Simulation summary

compound & symmetry & case & method & density of states within about 0.4 eV of the Fermi level [states/eV per atom] \\
\hline
trigonal Mg-Zn-Sn compound Mg3Zn8Sn & P3m1 & neutral magnesium-on-zinc antisite (Mg_Zn) (site 2 of 4), 36-atom supercell & PBEsol & 0.297 \\